First-principles data

orthorhombic CoPtGa2O6 (space group No. 24)
functional: r²SCAN+U
calculated minimum direct band gap: 1.69 eV

monoclinic CaBe5P4 (space group No. 14)
functional: hybrid DFT (HSE06)
calculated minimum direct band gap: 1.30 eV